Calculated properties

When ordered Mg0.5Zn2.5Hf2 [P4/mmm] is calculated with HSE06, the mean density of states in a window of roughly ±0.2 eV centred on EF is 0.297 states/eV per atom.
We ran PBEsol on LaPd4Sn2(101) surface [I4/mcm] (5.8 Å thick film) and found that its mean density of states in a window of roughly ±0.2 eV centred on EF is 0.687 states/eV per atom.